DFT results

When Sc3InN4 (P4/mmm) is calculated with PW91, the lowest optical phonon at the zone centre (negative if imaginary) is 122.4 cm⁻¹.